With r2SCAN with a full core hole, we obtain for an O atom (neighbours Zn at 1.90 Å (which has 4 O), In at 2.04 Å (6 O), In at 2.08 Å (5 O)) in amorphous In-Ga-Zn oxide (In:Ga:Zn = 2:1:2) (defect-free, quenched sample 5, 1 eV broadening, energy scale calibrated to ZnO's measured peak) (remark: such values missed their lab check; a learned potential made the glass) an onset of the O K-edge absorption (where the cross-section reaches 0.25 Mb) of 531.58 eV, a centroid of the O K-edge absorption (over 528 to 548 eV) of 538.32 eV, a peak energy of the O K-edge absorption (1st of 3 peaks) of 533.8 eV, a peak energy of the O K-edge absorption (2nd of 3 peaks) of 537.4 eV and a peak energy of the O K-edge absorption (3rd of 3 peaks) of 540.2 eV. With LC-ωPBE-D3(BJ)/SMD//B3LYP-D4, we obtain for the aqueous cleavage of the Si-N bond of Si(NH2)(OH)2-NHSiH3 (a cluster model of silicon nitride) by the HO2⁻ anion with its O-O bond intact (extra explicit waters: 3, etchant: 1 M, mechanism: associative) (remark: this method missed its lab check) a Gibbs energy of the reactant complex relative to the separated reactants (25 °C) of 2.2 kJ/mol, a Gibbs energy of the first transition state relative to the separated reactants (Si-O forms, 25 °C) of 33.2 kJ/mol, a Gibbs energy of the first intermediate relative to the separated reactants (adduct, 25 °C) of 17.4 kJ/mol, a Gibbs energy of the second transition state relative to the separated reactants (H transfer, 25 °C) of 38.6 kJ/mol, a Gibbs energy of the second intermediate relative to the separated reactants (adduct, 25 °C) of 29.0 kJ/mol and a Gibbs energy of the third transition state relative to the separated reactants (Si-N breaks, 25 °C) of 36.2 kJ/mol. Calculations on the (Cd_Ga–Vac_Ga) defect complex in hexagonal GaN (spin state with total moment 2 μB for defect charge 0 and 3 μB for defect charge -1, metastable form of the defect at charge 0) with r2SCAN (remark: the same atoms are lower as another defect; may be a broken-symmetry spin state; the spin is unsure; such values missed their lab check) yield a relaxation energy (charge 0, from the geometry of charge -1) of 0.31 eV, a Huang Rhys factor (charge 0, from the geometry of charge -1) of 7.0, an effective phonon energy (charge 0, along the 0/-1 configuration coordinate) of 30 meV, a relaxation energy (charge -1, from the geometry of charge 0) of 0.30 eV, a Huang Rhys factor (charge -1, from the geometry of charge 0) of 7.1 and an effective phonon energy (charge -1, along the 0/-1 configuration coordinate) of 29 meV. With rev-vdW-DF2 on r2SCAN+rVV10 geometries, we obtain for the reaction Zn-O + H2S → Zn-SH + H-O of one molecule with one Zn-O bond in InGaZnO4 in non-crystalline form (one typical bond of length 1.92 Å, attacked Zn linked to 4 O, leaving O linked to 1 Ga, 1 Zn and 1 In making 110° and 113° with the bond) (remark: the same calculation in r2SCAN+rVV10 missed its lab check on reaction energies; a learned potential made the glass; other bonds change too; the search is unsure in glasses with a metal) a reaction energy (from the free gas and the empty glass, negative if favourable) of 1.32 eV. With PBEsol on HSE06 geometries, we obtain for the (C_O–Nb_Hf) defect complex in monoclinic HfO2 in P21/c, no. 14 (charge 0, spin 1/2, on the O site with 4 Hf at a mean 2.20 Å, about C1 symmetry, nucleus: Hf with 6 O at 2.03 to 2.28 Å and 1 C at 2.26 Å, 2.26 Å from the atom with the most spin) (remark: this charge is never the stable one) a net spin on the atom (in its Voronoi cell) of 0.023 electrons. Calculations on the band of the skeletal bend at N bonded to two C and Hf (mixed with the skeletal bend at Hf bonded to three N and two O; bend of OH bonded to Hf and Si; the 3rd highest in wavenumber of 3 such; one mode per cell) at the reacting site after the step O-H* + Hf(NEt2)4 → O-Hf(NEt2)3* + HNEt2 on α-cristobalite SiO2(101) slab bearing 4.9 single silanols (≡Si-OH) per square nanometer of surface (in-plane cell area of 1.6 nm²) with r2SCAN+rVV10 (remark: not checked against measurements; the product may have lower forms) yield an infrared intensity (per cell, field normal to the surface) of 0.5 km/mol. With HSE06 (partly with r2SCAN force constants) + T-matrix and Boltzmann transport, we obtain for Na on C's site in 4H-SiC in P63mc (4H polytype, hexagonal (h) C site, charge +2, 1 unpaired electron, Na relaxed off the site, like an interstitial beside a vacancy, no free-carrier scattering, 1e20 defects/cm³, averaged over directions) (remark: the same calculation in r2SCAN missed its lab check on dopants that give free carriers; the defect's scattering is probably a little low; leaves out scattering by the defect's spin or reorientation; may not be converged in the phonon mesh; from a small supercell, whose images affect the defect strongly; rough, as a distortion around the defect is nearly unstable) a reduction of the lattice thermal conductivity at 300 K of 70 % and an added thermal resistivity at 300 K of 5.0 m K/kW. Calculations on the aqueous cleavage of the Ge-O bond of Ge(OH)3-OGe(OH)3 (a cluster model of GeO2) by H3PO4 (6 further explicit waters, etchant at 1 mol/L, associative path) with ωB97M-V/SMD//B3LYP-D4 (remark: this method missed its lab check) yield a Gibbs energy of the reactant complex relative to the separated reactants (25 °C) of 14.6 kJ/mol, a Gibbs energy of the first transition state relative to the separated reactants (Ge-O forms, 25 °C) of 40.5 kJ/mol, a Gibbs energy of the first intermediate relative to the separated reactants (adduct, 25 °C) of 31.2 kJ/mol, a Gibbs energy of the second intermediate relative to the separated reactants (adduct, 25 °C) of 26.9 kJ/mol and a Gibbs energy of the product complex relative to the separated reactants (25 °C) of 5.6 kJ/mol. With PBEsol, we obtain for a single Al adatom on Al(111) with Ni in a quarter of its top layer (remark: not checked against measurements; a lower route may have been missed; the adatom is metastable, as it's lower once it enters or rearranges the surface; it may sink or react before it hops; the adatom is partly embedded, or the surface buckles under it; the clean slab's structure differs between functionals; the added element's arrangement is assumed) a hopping diffusion barrier in the easiest direction of 1.453 eV. Calculations on the (Ca_Ga–Vac_O) defect complex in β-Ga2O3 in C2/m, no. 12 (charge 0, spin 1/2, on the O site with 3 Ga at a mean 1.91 Å and the Ga site with 6 O at a mean 2.00 Å, about C1 symmetry, nucleus: Ga with 3 O at 1.83 to 1.86 Å, with the most spin) with HSE06 (remark: this charge is never the stable one; the isotropic part lacks core polarization) yield an isotropic ⁶⁹Ga hyperfine coupling a of 2253 MHz and an axial ⁶⁹Ga hyperfine coupling b (A∥ = a + 2b) of 82.2 MHz. With DD-PBE0 on HSE06 geometries, we obtain for the (Ge_Zr–Hf_Zr) defect complex in monoclinic ZrO2 (charge +1, spin 1/2, about C1 symmetry, nucleus: O with 3 Zr at 2.15 to 2.27 Å and 1 Hf at 2.26 Å, 2.52 Å from the atom with the most spin) an isotropic ¹⁷O hyperfine coupling a of -5.32 MHz, an axial ¹⁷O hyperfine coupling b (A∥ = a + 2b) of -4.19 MHz, a quadrupole coupling eQVzz/h of ¹⁷O of -0.67 MHz and a net spin on the atom (in its Voronoi cell) of 0.021 electrons. With r2SCAN, we obtain for interstitial H in amorphous In-Sn-Zn oxide (In:Sn:Zn = 4:1:1) (charge -1, as a hydroxyl whose O is bonded to In at 2.24 Å, In at 2.30 Å, In at 2.37 Å, with the next O 1.74 Å from H) (remark: a learned potential made the glass; this method's wavenumbers just missed their lab check) a harmonic O-H stretch wavenumber of 3381 cm-1, a O-H bond length of 0.981 Å and a Bader charge of H of 0.60 e. Calculations on Rh migration by the vacancy mechanism in VN in P-6m2 (on V's site, paired with a vacancy of V) with optB86b-vdW on r2SCAN geometries (remark: the same calculation in r2SCAN missed its lab check) yield an activation energy of diffusion at a fixed vacancy concentration of 2.28 eV. Calculations on Sc migration by the vacancy mechanism in NiSi2 in Fm-3m (starting from Sc on Ni's site and a vacancy of Ni, whose lowest pair has Sc moved to Si's site) with r2SCAN (remark: this method missed its lab check; an upper bound) yield an activation energy of diffusion at a fixed vacancy concentration of 1.79 eV. With r2SCAN on r2SCAN+rVV10 geometries, we obtain for an I atom (bonded to 3 Cu of the surface; one of 3 alike) of reacted GaI3 (split into GaI (on Cu) and 2 × I (on Cu)) on bare (111)-oriented copper surface (surface concentration Γ = 1.14 nm⁻²) (remark: other products may be lower) a Bader charge of I (ground state) of -0.32 e, a Bader charge of I (with the core hole, counting its charge) of 0.05 e, an adsorbate's gain of Bader electrons with the core hole (which overstates the charge transfer) of 0.73 and a range of the initial-state I 3d5/2 shifts over the like atoms (highest less lowest) of 0.21 eV. With rev-vdW-DF2, we obtain for the reaction Ti(N(CH3)2)2Cl2* → Ti(N(CH3)2)2Cl* + Cl* on Si-terminated C54-TiSi2(111) precovered with 8.8 Si per nm² (1.36 nm² cell) (remark: this method missed its lab check on clean surfaces' barriers; DFT didn't follow the whole path) an activation barrier from the adsorbed reactant of 0.55 eV and an energy of the transition state relative to the gas-phase reactant of -0.31 eV. Calculations on the decomposition HCOOH* → HCO* + OH* at 1.9 (EtCp) nm⁻² precoverage on Rh(111) (in-plane cell area 1.57 nm²) with harmonic transition-state theory on r2SCAN+rVV10//rev-vdW-DF2 (remark: the same calculation in rev-vdW-DF2 missed its lab check on clean surfaces' barriers; the slab's lower magnetic state isn't used) yield a log10 of the forward rate constant in s⁻¹ (200 °C) of 8.7, a log10 of the forward rate constant in s⁻¹ (300 °C) of 9.3, a log10 of the forward rate constant in s⁻¹ (400 °C) of 9.8 and a log10 of the backward rate constant in s⁻¹ (300 °C, per site at unit coverages) of 6.1. Calculations on an In atom (bonded to 6 O; 3.19 Å from the defect) at an O vacancy holding one H (charge -1; as H on metal; the missing O was bonded to 4 In; nearest metals In at 1.7 Å, In at 2.3 Å, In at 2.4 Å, In at 2.7 Å and In at 3.2 Å) in amorphous indium-gallium oxide (3:1 In:Ga) with LAK on r2SCAN geometries (remark: such values missed their lab check, which had only other elements; a learned potential made the glass; it may ionize in a larger cell; metals trap two of the electrons, and in HSE06 such forms are almost never as stable as charge +1) yield a quadrupole coupling C_Q of ¹¹⁵In of -224 MHz. With HSE06 on r2SCAN geometries, we obtain for Sb-doped MgZnO2 (Pmc2₁), 12.5% Sb_Mg, 2.6×10²¹ cm⁻³ (ordered alloy, charge-neutral dopants repeated periodically, cell at the pristine-host r2SCAN lattice, dopant site symmetry m (Cs), spin-orbit omitted) (remark: not checked against measurements; the host is distorted throughout the cell; another form is close in energy, and other methods may prefer it; the conduction band edge is ill-defined) a shift on doping of the lowest level into which the conduction band edge splits (minority spin) of -3.086 eV, a spectral weight of the lowest level into which the conduction band edge splits (minority spin) of 24 %, a shift on doping of the second-lowest level into which the conduction band edge splits (minority spin) of 0.744 eV and a spectral weight of the second-lowest level into which the conduction band edge splits (minority spin) of 70 %. With r2SCAN+rVV10 on rev-vdW-DF2 geometries, we obtain for an ordered monolayer of the amine C18H39N (R-NH2 → RNH2*, R = octadecyl) on bare (0001)-oriented ruthenium surface (molecules packed at 3.97 per nm², 1 to a cell) (remark: this kind of calculation missed its lab check; such changes were mostly too negative) a change in work function on coating of -2.83 eV. With r2SCAN, we obtain for an O atom (bonded to 2 Ga and 1 Zn; 2.70 Å from the defect) at an O vacancy holding one H (charge -1; as H on metal; the missing O was bonded to 2 Ga and 1 Zn; nearest metals Ga at 1.5 Å, Ga at 1.5 Å, Zn at 2.1 Å, Zn at 3.5 Å and Zn at 3.6 Å) in amorphous InGaZnO_x (In/Ga/Zn molar ratio 1/4/1) (remark: such values missed their lab check; a learned potential made the glass; metals trap two of the electrons, and in HSE06 such forms are almost never as stable as charge +1) a quadrupole coupling C_Q of ¹⁷O of 5.92 MHz and a field-gradient asymmetry η of 0.36. Calculations on CH3OH(a) → CH3(a) + OH(a) on Mo(321) precovered with 1.2 × 10¹⁴ C6H6/cm² (in-plane cell area 1.67 nm²) with harmonic transition-state theory on optB88-vdW//rev-vdW-DF2 (remark: the same calculation in rev-vdW-DF2 missed its lab check on clean surfaces' barriers; any barrier to entering the layer is left out) yield a log10 of the reaction probability per collision from the gas (300 °C, if the layer doesn't block it) of -0.1. With spin-polarized r2SCAN+rVV10 on geometries relaxed without spin, we obtain for a shorted capacitor of monoclinic (P21/c) HfO2 (001) between RuAl(110) electrodes (8 cation planes thick, clamped to the polar phase's lattice, twofold axis a along the polar phase's long axis, CsCl-type RuAl strained to fit the film, abrupt single-domain model) (remark: the same calculation in HSE06 missed its lab check) an electron barrier (mean of both interfaces) of 1.55 eV and a hole barrier (mean of both interfaces) of 3.08 eV. Calculations on a Cl atom (bonded to Ti, and to Ga of the surface; one of 2 alike) of intact adsorbed TiCl4 on bare, unpassivated (110) GaAs (surface concentration Γ = 0.74 nm⁻²) with r2SCAN+rVV10 yield a bond length Cl-Ti of 2.49 Å, a bond length Cl-Ga (to the surface) of 2.36 Å and a height above the adsorbate-free surface's top heavy atom of 1.6 Å. Calculations on H_i in a-In-Ge-O (In:Ge = 5:1) (S3 (155-atom structural model)) with HSE06 (relaxed in HSE06) (remark: a learned potential made the glass; not checked against measurements; the RPA puts such levels lower in energy) yield a transition level below conduction band (+1/-1, between each charge's most stable site, counting only the hydride at -1) of -1.07 eV and a transition level below conduction band (+1/-1, between each charge's most stable site) of -0.66 eV. Calculations on the reaction Ir(EtCp)(cod)* → Ir(cyclo[CCH2CH2CHCHCH2CH2CH])(EtCp)* + H* on Ir(211) precovered with 7.7 O per nm² (1.82 nm² cell, cod: 1,5-cyclooctadiene) with harmonic transition-state theory on RPBE//rev-vdW-DF2 (remark: the barrier may be too high, as the path starts above the reactants' lowest state; any barrier to entering the layer is left out; may be too fast, as any rise to the separated fragments isn't counted) yield a log10 of the reaction probability per collision from the gas (300 °C, if the layer doesn't block it) of -25.2. Calculations on a single adsorbed iridium atom on (111)-oriented platinum strained 1.5% in biaxial tension with transition-state theory on r2SCAN+rVV10 with PBEsol's prefactor (remark: not checked against measurements; functionals disagree on its spin; the slab's magnetism may be an artefact) yield a rate per path of hopping in the easiest direction (25 °C) of 4500 s⁻¹, a rate per path of hopping in the easiest direction (100 °C) of 280000 s⁻¹, a rate per path of hopping in the easiest direction (250 °C) of 3e+07 s⁻¹ and a rate per path of hopping in the easiest direction (400 °C) of 4e+08 s⁻¹. Calculations on Nb_In in hexagonal InN with r2SCAN with HSE06 band edges + a hydrogenic model with r2SCAN's band mass (remark: an unsure finite-size correction; less sure for a partly filled d or f shell; this method missed its lab check) yield a transition level above valence band (+2/+1) of 0.66 eV, a transition level below conduction band (+2/+1) of 0.02 eV, a transition level above valence band (+1/0) of 0.67 eV and a transition level below conduction band (+1/0) of 0.01 eV. Calculations on the recoil ejection of H from the surface of Si(110), with one H on each top Si atom, then modified (added H: 9.6 per nm²) (kick along the outward normal to the H atom, which has 1 H-Si bond to the surface and is outermost, 1.25 nm² cell at 0 K) with RPBE on r2SCAN geometries (remark: the same calculation in r2SCAN missed its lab check on differences between elements' cohesive energies) yield a frozen-atom removal energy (to take neutral H far away with every atom frozen) of 3.60 eV. With HSE06 ΔSCF on r2SCAN geometries, we obtain for the (Ga_Al–Cu_i) defect complex in sapphire (Al2O3) (charge +1, atom: O with 3 Al at 1.85 to 1.98 Å and 1 Ga at 1.87 Å, 1.9 Å from the defect) (remark: such values missed their lab check) a core-level O 1s binding-energy shift (relative to the perfect crystal) of 0.51 eV. Calculations on a 5-layer stack of MoS2 in AbA CaC AbA BcB CbC stacking (sites lettered from the bottom, anions in capitals) with rev-vdW-DF2 (remark: not checked against measurements; this method probably binds layers somewhat too strongly) yield an interlayer binding energy (per interface) of 22.69 meV/Å². With r2SCAN on HSE06 geometries, we obtain for the (Li_Al–Li_Al) defect complex in wurtzite AlN (charge -1, spin 1/2, about C1 symmetry, nucleus: N with 4 Al at 1.88 to 1.90 Å, 3.48 Å from the atom with the most spin) (remark: the ground state is unsure) a quadrupole coupling eQVzz/h of ¹⁴N of 0.19 MHz and a net spin on the atom (in its Voronoi cell) of 0.025 electrons.